DFT results

Within r²SCAN, trizinc diborate (space group R3c) is found to have a density of 4.53 g/cm³, an energy above competing phases of 36 meV/atom and a cohesive energy of 5.14 eV/atom.